Computed values

| Compound | Space group | Theory | DOS(EF) [per eV per atom] |
|---|---|---|---|
| orthorhombic V12CrSn3 | Pmmm | DFT (r2SCAN) | 0.84 |
| trigonal HfPd3Ga2 | P-3m1 | DFT (r2SCAN) | 0.39 |
| tetragonal W2Rh | I4/mmm | DFT (r2SCAN) | 0.35 |
| cubic Mo3SnN | Pm-3m | DFT (r2SCAN) | 0.53 |